H⁺ release from [Al(H2O)6]³⁺ to form [Al(OH)(H2O)5]²⁺ in aqueous solution / ωB97M-V/SMD//B3LYP-D4 with 12 explicit outer waters (remark: this method missed its lab check; the method's mean absolute error on like measurements is 1.6 log units) / pKa value at 25 °C: 3.7 / ΔG°_rxn(25 °C): 21.0 kJ mol⁻¹
the aqueous equilibrium [MoO3F(H2O)]⁻ ⇌ [MoO3F(OH)]²⁻ + H⁺ / r²SCAN-D4/SMD//B3LYP-D4 with no outer waters and a literature proton hydration energy (remark: the same calculation in ωB97M-V/SMD missed its lab check; the method's mean absolute error on like measurements is 4.0 log units) / pKa value at 25 °C: 11.2
the aqueous equilibrium [ZrF2(OH)2(H2O)2] ⇌ [ZrF2(OH)3(H2O)]⁻ + H⁺ / PBE0-D3(BJ)/SMD//B3LYP-D4 with 12 explicit outer waters (remark: the same calculation in ωB97M-V/SMD missed its lab check; the method's mean absolute error on like measurements is 2.2 log units) / pKa value at 25 °C: 5.0
aqueous acid–base equilibrium [Co(C2H6O7P2)(H2O)4] ⇌ H⁺ + [Co(C2H5O7P2)(H2O)4]⁻, ligand, in any protonation state: 1-hydroxyethane-1,1-diphosphonate / PBE0-D3(BJ)/SMD//B3LYP-D4 with 12 explicit outer waters (remark: the same calculation in ωB97M-V/SMD missed its lab check; the method's mean absolute error on like measurements is 2.2 log units) / pKa value at 25 °C: 3.7
loss of H⁺ and H2O from [Sb(OH)(H2O)4]²⁺ to give [Sb(OH)2(H2O)2]⁺ in aqueous solution / ωB97M-V/SMD//B3LYP-D4 with 12 explicit outer waters (remark: this method missed its lab check; the method's mean absolute error on like measurements is 1.6 log units) / pKa value at 25 °C: -3.5 / ΔG°_rxn(25 °C): -20.2 kJ mol⁻¹
reaction [Y(HO2)(H2O)6]²⁺ ⇌ [Y(HO2)(OH)(H2O)5]⁺ + H⁺ in aqueous solution, ligand, in any protonation state: peroxide / ωB97M-V/SMD//B3LYP-D4 with 12 explicit outer waters (remark: this method missed its lab check; the method's mean absolute error on like measurements is 1.6 log units) / pKa value at 25 °C: 5.3 / ΔG°_rxn(25 °C): 30.2 kJ mol⁻¹
aqueous acid–base equilibrium [Cu(C2H3O2)(H2O)] ⇌ H⁺ + [Cu(C2H3O2)(OH)]⁻, ligand, in any protonation state: acetate / LC-ωPBE-D3(BJ)/SMD//B3LYP-D4 with no outer waters and a literature proton hydration energy (remark: the same calculation in ωB97M-V/SMD missed its lab check; the method's mean absolute error on like measurements is 4.1 log units) / pKa value at 25 °C: 10.0
aqueous equilibrium C6H22N4⁴⁺ ⇌ C6H21N4³⁺ + H⁺, ligand, in any protonation state: triethylenetetramine / ωB97M-V/SMD//B3LYP-D4 with 12 explicit outer waters (remark: the method's mean absolute error on like measurements is 1.1 log units) / pKa value at 25 °C: 4.0 / ΔG°_rxn(25 °C): 22.6 kJ mol⁻¹
ionization equilibrium [Al(SO4)(H2O)5]⁺ ⇌ H⁺ + [Al(SO4)(OH)(H2O)4] in aqueous media, ligand, in any protonation state: sulfate / PBE0-D3(BJ)/SMD//B3LYP-D4 with 12 explicit outer waters (remark: the same calculation in ωB97M-V/SMD missed its lab check; the method's mean absolute error on like measurements is 2.2 log units) / pKa value at 25 °C: 5.4
acid dissociation equilibrium C2H5NO2 ⇌ H⁺ + C2H4NO2⁻ in aqueous solution, ligand, in any protonation state: glycinate / ωB97M-V/SMD//B3LYP-D4 with 12 explicit outer waters (remark: the method's mean absolute error on like measurements is 1.1 log units) / pKa value at 25 °C: 8.6 / ΔG°_rxn(25 °C): 49.0 kJ mol⁻¹
ionization equilibrium [GeCl3(OH)] + H2O ⇌ H⁺ + [GeCl3(OH)2]⁻ in water / r²SCAN-D4/SMD//B3LYP-D4 with 12 explicit outer waters (remark: the same calculation in ωB97M-V/SMD missed its lab check; the method's mean absolute error on like measurements is 2.6 log units; a structure keeps a stray imaginary mode) / pKa value at 25 °C: -3.1
ionization equilibrium [VOCl(OH)(H2O)3]⁺ ⇌ H⁺ + [VO2Cl(H2O)3] in aqueous media / r²SCAN-D4/SMD//B3LYP-D4 with no outer waters and a literature proton hydration energy (remark: the same calculation in ωB97M-V/SMD missed its lab check; the method's mean absolute error on like measurements is 4.0 log units) / pKa value at 25 °C: -5.5
the aqueous equilibrium [VOF2(H2O)3]⁺ ⇌ [VOF2(OH)(H2O)2] + H⁺ / r²SCAN-D4/SMD//B3LYP-D4 with no outer waters and a literature proton hydration energy (remark: the same calculation in ωB97M-V/SMD missed its lab check; the method's mean absolute error on like measurements is 4.0 log units) / pKa value at 25 °C: -10.9
dissociation of [TaF2(OH)4]⁻ into [TaOF2(OH)3]²⁻ and H⁺ in water / LC-ωPBE-D3(BJ)/SMD//B3LYP-D4 with no outer waters and a literature proton hydration energy (remark: the same calculation in ωB97M-V/SMD missed its lab check; the method's mean absolute error on like measurements is 4.1 log units) / pKa value at 25 °C: 12.9
H⁺ release from [In(C2H3N3)(H2O)5]³⁺ to form [In(C2H3N3)(OH)(H2O)4]²⁺ in aqueous solution, ligand, in any protonation state: 1,2,4-triazole / LC-ωPBE-D3(BJ)/SMD//B3LYP-D4 with no outer waters and a literature proton hydration energy (remark: the same calculation in ωB97M-V/SMD missed its lab check; the method's mean absolute error on like measurements is 4.1 log units) / pKa value at 25 °C: 1.1
ionization equilibrium [GeCl(OH)3] + H2O ⇌ H⁺ + [GeCl(OH)4]⁻ in water / ωB97M-V/C-PCM//B3LYP-D4 with no outer waters and a literature proton hydration energy (remark: the same calculation in ωB97M-V/SMD missed its lab check) / pKa value at 25 °C: 0.8
H⁺ release from [Cr(C3H4N2)(H2O)5]³⁺ to form [Cr(C3H4N2)(OH)(H2O)4]²⁺ in aqueous solution, ligand, in any protonation state: imidazole / ωB97M-V/C-PCM//B3LYP-D4 with no outer waters and a literature proton hydration energy (remark: the same calculation in ωB97M-V/SMD missed its lab check) / pKa value at 25 °C: -9.7
ionization equilibrium [In(C3H2O4)(H2O)4]⁺ ⇌ H⁺ + [In(C3H2O4)(OH)(H2O)3] in aqueous media, ligand, in any protonation state: malonate / PBE0-D3(BJ)/SMD//B3LYP-D4 with 12 explicit outer waters (remark: the same calculation in ωB97M-V/SMD missed its lab check; the method's mean absolute error on like measurements is 2.2 log units) / pKa value at 25 °C: 3.3
loss of H⁺ and H2O from the neutral complex [Ta(C4H4O6)(OH)3(H2O)] to form [Ta(C4H3O6)(OH)3]⁻ in water, ligand, in any protonation state: L-tartrate / r²SCAN-D4/SMD//B3LYP-D4 with 12 explicit outer waters (remark: the same calculation in ωB97M-V/SMD missed its lab check; the method's mean absolute error on like measurements is 2.6 log units) / pKa value at 25 °C: -1.7
the aqueous equilibrium CH3N5 ⇌ CH2N5⁻ + H⁺, ligand, in any protonation state: 5-aminotetrazolate / ωB97M-V/C-PCM//B3LYP-D4 with no outer waters and a literature proton hydration energy (remark: the same calculation in ωB97M-V/SMD missed its lab check) / pKa value at 25 °C: 7.2
acid dissociation equilibrium C7H6O2 ⇌ H⁺ + C7H5O2⁻ in aqueous solution, ligand, in any protonation state: benzoate / ωB97M-V/SMD//B3LYP-D4 with 12 explicit outer waters plus a DLPNO-CCSD(T) correction found without them (remark: the method's mean absolute error on like measurements is 1.0 log units) / pKa value at 25 °C: 4.3
equilibrium C6H7O7⁻(aq) ⇌ C6H6O7²⁻(aq) + H⁺(aq), ligand, in any protonation state: citrate / PBE0-D3(BJ)/SMD//B3LYP-D4 with no outer waters and a literature proton hydration energy (remark: the same calculation in ωB97M-V/SMD missed its lab check; the method's mean absolute error on like measurements is 3.8 log units) / pKa value at 25 °C: 3.7
the aqueous equilibrium [SeO2(OH)2] ⇌ [SeO3(OH)]⁻ + H⁺ / PBE0-D3(BJ)/SMD//B3LYP-D4 with 12 explicit outer waters (remark: the same calculation in ωB97M-V/SMD missed its lab check; the method's mean absolute error on like measurements is 2.2 log units; a structure keeps a stray imaginary mode; a species often fell apart among outer waters) / pKa value at 25 °C: -3.1
the aqueous equilibrium [Ir(OH)5(H2O)]⁻ ⇌ [Ir(OH)6]²⁻ + H⁺ / ωB97M-V/SMD//B3LYP-D4 with no outer waters and a literature proton hydration energy (remark: this method missed its lab check; the method's mean absolute error on like measurements is 4.1 log units) / pKa value at 25 °C: 10.0 / ΔG°_rxn(25 °C): 56.9 kJ mol⁻¹
aqueous acid–base equilibrium [WO(C2O4)(OH)2(H2O)] ⇌ H⁺ + [WO2(C2O4)(OH)(H2O)]⁻, ligand, in any protonation state: oxalate / ωB97M-V/SMD//B3LYP-D4 with 12 explicit outer waters plus a DLPNO-CCSD(T) correction found without them (remark: the same calculation in ωB97M-V/SMD missed its lab check; the method's mean absolute error on like measurements is 1.9 log units; a species often fell apart among outer waters; a structure keeps a stray imaginary mode) / pKa value at 25 °C: -4.1
loss of H⁺ and H2O from [Cd(H2O)7]²⁺ to give [Cd(OH)(H2O)5]⁺ in aqueous solution / PBE0-D3(BJ)/SMD//B3LYP-D4 with no outer waters and a literature proton hydration energy (remark: the same calculation in ωB97M-V/SMD missed its lab check; the method's mean absolute error on like measurements is 4.1 log units) / pKa value at 25 °C: 9.4
the aqueous equilibrium [Cu(C2H3O2)(H2O)5]⁺ ⇌ [Cu(C2H3O2)(OH)(H2O)3] + H2O + H⁺, ligand, in any protonation state: acetate / ωB97M-V/SMD//B3LYP-D4 with no outer waters and a literature proton hydration energy (remark: this method missed its lab check; the method's mean absolute error on like measurements is 4.1 log units) / pKa value at 25 °C: 5.6 / ΔG°_rxn(25 °C): 31.7 kJ mol⁻¹
the aqueous equilibrium C3H8NO2⁺ ⇌ C3H7NO2 + H⁺, ligand, in any protonation state: β-alaninate / ωB97M-V/C-PCM//B3LYP-D4 with no outer waters and a literature proton hydration energy (remark: the same calculation in ωB97M-V/SMD missed its lab check) / pKa value at 25 °C: 4.2
acid dissociation C10H9N2⁺ ⇌ C10H8N2 + H⁺ in water, ligand, in any protonation state: 2,2′-bipyridine / ωB97M-V/C-PCM//B3LYP-D4 with no outer waters and a literature proton hydration energy (remark: the same calculation in ωB97M-V/SMD missed its lab check) / pKa value at 25 °C: 3.5
acid dissociation C5H6N⁺ ⇌ C5H5N + H⁺ in water, ligand, in any protonation state: pyridine / ωB97M-V/C-PCM//B3LYP-D4 with no outer waters and a literature proton hydration energy (remark: the same calculation in ωB97M-V/SMD missed its lab check) / pKa value at 25 °C: 1.9
the aqueous equilibrium [ZrCl2(OH)2(H2O)2] ⇌ [ZrCl2(OH)3(H2O)]⁻ + H⁺ / ωB97M-V/SMD//B3LYP-D4 with no outer waters and a literature proton hydration energy (remark: this method missed its lab check; the method's mean absolute error on like measurements is 4.1 log units) / pKa value at 25 °C: 3.2 / ΔG°_rxn(25 °C): 18.4 kJ mol⁻¹
ionization equilibrium [PdCl(H2O)3]⁺ ⇌ H⁺ + [PdCl(OH)(H2O)2] in aqueous media / PBE0-D3(BJ)/SMD//B3LYP-D4 with 12 explicit outer waters (remark: the same calculation in ωB97M-V/SMD missed its lab check; the method's mean absolute error on like measurements is 2.2 log units) / pKa value at 25 °C: 2.8